Computed values

| Crystal | Case | Theory | Remark | Change in the cation's energy on relaxing from the neutral's geometry [eV] | Change in the anion's energy on relaxing from the neutral's geometry [eV] |
|---|---|---|---|---|---|
| gaseous Cr(acac)3 | name: tris(acetylacetonato)chromium | ωB97M-V//ωB97X-D3(BJ) | a ground state's spin is unsure; spin-contaminated | -0.37 | -0.23 |